clean NiAl(110) surface, surface Ni atom (bonded to 6 Al and 4 Ni, and to Mg of the adsorbate; 0.1 Å below the adsorbate-free surface's top heavy atom; one of 2 alike) beside intact adsorbed MgCp2, coverage 1.08 per nm² | r2SCAN+rVV10 (remark: partly dissociated, with a bond stretched by over 18%) | shortest bond length Ni-Al: 2.40 Å | longest bond length Ni-Al: 2.50 Å | shortest bond length Ni-Ni: 2.75 Å | longest bond length Ni-Ni: 2.92 Å | bond length Ni-Mg (to the adsorbate): 2.87 Å